Calculated properties

## CoSi (Pnma)
r²SCAN results
density: 6.29 g/cm³
energy above competing phases: 50 meV/atom
cohesive energy: 5.11 eV/atom
lab value: CoSi (P213): density = 6.582 g/cm³ (X-ray)

## NaV3O8 (P21/m)
r²SCAN+rVV10 results
density: 3.47 g/cm³
energy above competing phases: -16 meV/atom
cohesive energy: 5.75 eV/atom

## YSi₂N₃ (#182)
r²SCAN results
density: 4.08 g/cm³
energy above competing phases: 103 meV/atom
cohesive energy: 5.99 eV/atom

## Nb2MoTe4 (P-1)
r²SCAN+rVV10 results
density: 7.92 g/cm³
energy above competing phases: 109 meV/atom
cohesive energy: 4.58 eV/atom
states at Fermi level: 0.41 per eV per atom

## GaSn₃As₅ (#4)
r²SCAN+rVV10 results
density: 6.17 g/cm³
energy above competing phases: 36 meV/atom
cohesive energy: 3.32 eV/atom
states at Fermi level: 0.26 per eV per atom

## FeCo₂ (#139)
r²SCAN results
density: 8.55 g/cm³
energy above competing phases: 7 meV/atom
cohesive energy: 4.85 eV/atom
states at Fermi level: 0.62 per eV per atom

## TaPtCu (#40)
r²SCAN results
density: 16.37 g/cm³
energy above competing phases: 42 meV/atom
cohesive energy: 6.27 eV/atom
states at Fermi level: 0.35 per eV per atom

## TiCo₂Be (#225)
r²SCAN results
density: 6.82 g/cm³
energy above competing phases: -43 meV/atom
cohesive energy: 4.83 eV/atom
states at Fermi level: 0.08 per eV per atom

## MnCr₅N₃ (#8)
r²SCAN results
density: 6.29 g/cm³
energy above competing phases: 136 meV/atom
cohesive energy: 4.33 eV/atom
states at Fermi level: 0.41 per eV per atom

## V3CrFe2 (P4/mmm)
r²SCAN results
density: 6.84 g/cm³
energy above competing phases: 11 meV/atom
cohesive energy: 4.54 eV/atom
states at Fermi level: 0.62 per eV per atom

## PdTiO₂ (#51)
r²SCAN+U results
density: 6.24 g/cm³
energy above competing phases: 46 meV/atom

## Cu2Th2O7 (Fd-3m)
r²SCAN+U results
density: 8.32 g/cm³
energy above competing phases: 329 meV/atom
states at Fermi level: 0.02 per eV per atom